DFT results

amorphous InGaZnO4 cooled from the melt at 3 K/ps, O atom (bonded to 1 In and 2 Ga; 2.94 Å from the defect) at an O vacancy (charge 0; the missing O was bonded to 1 In, 1 Ga and 2 Zn; nearest metals Ga at 1.7 Å, Zn at 1.7 Å, In at 2.6 Å, Zn at 2.8 Å and Ga at 3.7 Å) by r2SCAN meta-GGA (remark: not checked against measurements; a learned potential made the glass; with the core hole its sign may differ) => initial-state O 1s binding energy relative to the average for oxygen in the defect-free film 0.55 eV, initial-state contribution to the O 1s binding energy shift, referenced to the same atom with no defect present -0.03 eV